{"formula": "orthorhombic Ra3SrTe4", "sg": "Cmmm, orthorhombic", "xc": "GGA-PBEsol", "formation energy [eV per atom]": -1.7}